Calculated properties

compound, symmetry, case, method, remark, result
ZrV2WN2, "P2_1/m, #11", -, HSE12s, doubtful: it includes the strain energy of another functional's geometry, relative energy vs. P4mm ordering -102.6 meV per atom
Ti2V2SSe7, "P3m1, #156", -, HSE06+D3(BJ), -, magnetic moment per atom 0.17 μ_B/atom
Ge2SeTe, "Pmn2_1, #31", -, rev-vdW-DF2, -, atomic volume 25.9 Å3/atom
WAlO4, Cmmm, -1.5% uniaxial strain along [010], r2SCAN, -, DOS within ~0.2 eV of E_F 0.156 states/eV per atom; strain energy E_s 2.783 meV per atom; uniaxial tensile stress (negative in compression) -6.097 GPa
K3GaP2, "C2/c, #15", -, r2SCAN, -, electron effective mass 0.35 mₑ
MnGeS4, "C2/m, #12", -, PBEsol+DMFT, -, maximum long-time d-shell magnetic moment in the paramagnetic phase 3.198 μB; highest instantaneous on-site magnetic moment of the d electrons 3.432 μB
AsPTe3, C2/m, -, r2SCAN+D3(BJ), -, bulk modulus B 36 GPa
CrCoAl, I4mm, -, PBEsol, without LO-TO splitting, maximum zone-center phonon frequency (no LO-TO splitting) 369 cm-1
C8H4N2, "P2_1/c, #14", under 1 GPa pressure, HSE06+D3, -, maximum distance from H to its first-shell neighbors 1.081 Å; ΔV/V_0 -6.977 %
V2FeNi5, Cmmm, -, PBEsol, -, heat of formation -0.22 eV per atom
Re3S3SeTe2, "Cm, #8", -, LDA, -, magnetic moment per atom 0.07 μ_B/atom
Sr2HfNiO6, "P4/mmm, #123", "biaxially strained by -2.25% in the (110) plane, cell otherwise fixed", LDA, -, magnetic moment per atom 0.01 μ_B/atom